First-principles data

## InGaBP₃ [P6₃mc], -1% biaxial strain in the (0001) plane
r2SCAN results
calculated VBM–CBM gap: 0.22 eV